DFT results

| Compound | Space group | Method | Result |
|---|---|---|---|
| Mn2VSi | Fm-3m | r2SCAN meta-GGA | largest atomic moment 0.87 μB; magnetisation 0.26 T; size of the spin polarisation at Fermi level 100 % |
| AuCa2LiO4 | P4/mmm | HSE06 hybrid DFT | calculated least direct gap 3.23 eV |